## P42/n Nb3Si(110) on Pnnm RuP2(010)
r²SCAN+rVV10 results
shortest film–substrate distance: 2.45 Å
interfacial dipole: -0.595 eV

## Fm-3m Ac(111) on P63/mmc K3Sb(0001)
r²SCAN+rVV10 results
shortest film–substrate distance: 3.62 Å
interfacial dipole: 1.75 eV

## LiPb(01-12) (R-3m) on a Cs2PtC2(11-20) (P-3m1) substrate
r²SCAN+rVV10 results
shortest film–substrate distance: 2.16 Å
interfacial dipole: 1.86 eV

## ZrSi2(001) (Cmcm) on a BN(110) (F-43m) substrate
r²SCAN+rVV10 results
shortest film–substrate distance: 2.03 Å
interfacial dipole: -0.900 eV

## Cr(110) (Im-3m) on a GaSb(110) (F-43m) substrate
r²SCAN+rVV10 results
shortest film–substrate distance: 2.52 Å
interfacial dipole: 0.264 eV

## CaI2(0001) (P-3m1) on a SrBi2Ta2O9(100) (Cmc21) substrate
r²SCAN+rVV10 results
shortest film–substrate distance: 2.34 Å
interfacial dipole: 0.134 eV

## SrPd2(110) (Fd-3m) on a LaAlO3(10-14) (R-3c) substrate
r²SCAN+rVV10 results
shortest film–substrate distance: 2.33 Å
interfacial dipole: -0.339 eV

## Zr5Te4(110) (I4/m) on a SrS(100) (Fm-3m) substrate
r²SCAN+rVV10 results
shortest film–substrate distance: 2.85 Å
interfacial dipole: 1.04 eV

## CaCN2(01-12) (R-3m) on a CrSi2(10-10) (P6222) substrate
r²SCAN+rVV10 results
shortest film–substrate distance: 1.91 Å

## Co(0001) (P63/mmc) on a CuI(110) (F-43m) substrate
r²SCAN+rVV10 results
shortest film–substrate distance: 2.39 Å
interfacial dipole: 0.917 eV

## HfN(100) (Fm-3m) on a MgO(100) (Fm-3m) substrate, coincidence cell 2
r²SCAN+rVV10 results
shortest film–substrate distance: 2.33 Å
interfacial dipole: 1.24 eV

## PbSe(100) (Fm-3m) on a Si(100) (Fd-3m) substrate
r²SCAN+rVV10 results
shortest film–substrate distance: 2.29 Å
interfacial dipole: -0.584 eV